Computed values

1. wurtzite Si0.5Ge0.5, (11-20)-plane biaxial strain: +2.4%: PBE0 calculated minimum direct band gap 1.640 eV
2. ordered AlAs0.5Sb0.5 (R3m), uniaxial strain ε = +2% along [11-20]: LDA calculated minimum direct band gap 0.362 eV
3. BaPSe3 (P2_1/c): GLLB-SC calculated minimum direct band gap 3.725 eV
4. ScNiP (F-43m): HSE06 calculated minimum direct band gap 1.651 eV
5. α-gallium nitride, uniaxial strain ε = -1% along [0001]: HSE06@PBE calculated minimum direct band gap 3.253 eV; vs experimental value: unstrained GaN (P63mc): band gap = 3.39 eV (300 K)
6. ordered Cd0.5Hg0.5S (P3m1): HSE06@PBE calculated minimum direct band gap 1.030 eV
7. Cd2MgO4Sn (P4mm), at 5 gigapascals: PBE calculated minimum direct band gap 1.002 eV
8. CaMg2Sb2 (P-3m1), uniaxial strain ε = -0.5% along [11-20]: revPBE calculated minimum direct band gap 1.500 eV
9. ordered LiBr0.75Cl0.25 (Pm-3m), under +2.25% shear between [001] and [110]: PBEsol calculated minimum direct band gap 5.200 eV
10. CdMgO3Zn (Cm), under +4.5% shear between [010] and [001]: r²SCAN+D3(BJ) calculated minimum direct band gap 1.311 eV
11. hexagonal lanthanum oxide: HSE06@PBE calculated minimum direct band gap 5.815 eV; vs experimental value: La2O3 (C-form, Ia-3): optical gap = 5.6 eV (film, onset of strong absorption, UV absorption edge)
12. ordered Sc0.5Al0.5N (P3m1), uniaxial strain ε = +3.6% along [11-20]: r2SCAN calculated minimum direct band gap 3.691 eV